First-principles data

[r2SCAN meta-GGA] hexagonal Ce5Al (P6/mmm): optical absorption per unit volume of a small spherical particle in water between 400 and 700 nm = 12 μm²/μm³, optical absorption per unit volume of a small spherical particle in water between 700 and 1350 nm = 3.2 μm²/μm³
[r2SCAN + SOC] tetragonal Ba2HfZrN4 (P4mm): spin splitting ΔE_VB = 0.00 meV, SOC-induced conduction-band spin splitting = 0.00 meV
[r2SCAN meta-GGA] monoclinic La5TaN6 (C2/m): density of states at the Fermi level with spin-orbit coupling = 0.25 per eV per atom, E_coh (SOC) = 6.11 eV per atom
[r2SCAN+rVV10] C3H8NaO6P (P21/c): DOS effective mass m_d* of the conduction band = 6.6 mₑ, N_c at 300 K = 4.2e+20 per cm³, energy separation between the two lowest conduction bands = 0.00 eV, m_h* = 5.2 mₑ, m_dh* = 4.5 mₑ, valence band effective density of states N_v at 300 K = 2.4e+20 per cm³
[r2SCAN+rVV10] Cu2CdI3Br (Cm): distance to the convex hull = 57 meV atom⁻¹, atomization energy per atom = 2.64 eV per atom, D_calc = 5.37 g/cm^3, E_form (SOC) = -0.418 eV per atom
[r2SCAN meta-GGA] cubic samarium dihydride (Fm-3m): 5d-projected local density of states at the Fermi level per eV per samarium atom = 0.65, 1s-projected local density of states at the Fermi level per eV per hydrogen atom = 0.005
[r2SCAN meta-GGA] orthorhombic TlErF4 (Cmcm): DOS effective mass m_d* of the conduction band = 0.63 mₑ, N_c at 300 K = 1.2e+19 per cm³, energy separation between the two lowest conduction bands = 1.25 eV, m_h* = 6.0 mₑ, m_dh* = 13 mₑ, valence band effective density of states N_v at 300 K = 1.2e+21 per cm³
[r2SCAN meta-GGA] Zr4AgIn5 (P4/mmm): B_0 = 97 GPa
[r2SCAN meta-GGA] hexagonal Fe3SnGe2 (P6/mmm): magnetization M = 0.00 μB per atom
[r2SCAN meta-GGA] monoclinic Ti4IrS8 (C2/m): bandgap calculated with spin–orbit coupling (SOC) = 0.00 eV
[HSE06 hybrid DFT] monoclinic Gd(HF)(BF4)2F (P21/m): calculated band gap E_g = 9.47 eV
[r2SCAN meta-GGA] KLi6IrO6 (R-3m), 193Ir Mössbauer spectrum: δ_IS (Ir, rel. to Ir metal) = -0.11 mm/s
[r2SCAN+rVV10] La4SnSbS2 (P2/m): reflectance trough wavelength = 570 nm, reflectance at the dip = 31 %
[r2SCAN meta-GGA] orthorhombic VAlB4 (Immm): nearest-neighbour B–B distance = 1.69 Å, nearest-neighbour Al–B distance = 2.34 Å, nearest-neighbour V–B distance = 2.35 Å
[r2SCAN meta-GGA] Mg2InSn2 (Cmmm): 5p-projected electron count per Sn site in the occupied bands = 3.2, occupied Sn 5p band centre relative to E_F = -2.83 eV
[r2SCAN shifted to the HSE06 gap] triclinic LiCmW2O8 (P-1): long-wavelength refractive index = 2.06, high-frequency dielectric constant = 4.26, index of refraction at 589 nm = 2.11, Δn (long-wavelength limit) = 0.080, birefringence at 589 nm = 0.089, V_d = 32
[r2SCAN meta-GGA] tetragonal Ir3Pd (I4/mmm): optical absorption per unit volume of a small spherical particle in water between 400 and 700 nm = 6.9 μm²/μm³, optical absorption per unit volume of a small spherical particle in water between 700 and 1350 nm = 1.4 μm²/μm³
[r2SCAN meta-GGA] K3TiO3(NH2) (P-1): electron effective mass m* = 0.57 mₑ
[r2SCAN+rVV10] monoclinic C14H12Fe2N2O6 (P21/c): distance to the convex hull = 323 meV atom⁻¹, atomization energy per atom = 5.06 eV per atom, D_calc = 1.77 g/cm^3
[r2SCAN meta-GGA] RuRhAl2 (P4/mmm): shear modulus = 129 GPa, tensile modulus = 324 GPa, Poisson ratio (ν) = 0.25, D_calc = 8.12 g/cm^3, bulk modulus −V(∂P/∂V) = 219 GPa, universal elastic anisotropy index = 0.00
[r2SCAN meta-GGA] Ba3Sr4Sn4 (Immm): distance to the convex hull = 47 meV atom⁻¹, atomization energy per atom = 3.14 eV per atom, D_calc = 4.57 g/cm^3, E_form (SOC) = -0.746 eV per atom
[r2SCAN meta-GGA] orthorhombic CaYCuSi3 (Fmmm): principal component of the electric field gradient at the copper site = 1.48 ×10²¹ V/m², EFG asymmetry parameter η at the Cu site = 0.41, Cu quadrupolar coupling magnitude = 7.85 MHz, highest Cu NQR frequency = 4.03 MHz
[r2SCAN meta-GGA] monoclinic Y4Co2Sn5 (C2/m): C11 = 109 GPa, C12 = 44.9 GPa, C13 = 43.8 GPa, C22 = 127 GPa, C23 = 60.5 GPa, C33 = 128 GPa
[r2SCAN meta-GGA] monoclinic ordered IrSn0.5Ge0.5 (P21/c), Mössbauer signal from 193Ir nuclei: average Mössbauer isomer shift (IS) referenced to iridium metal = -0.74 mm/s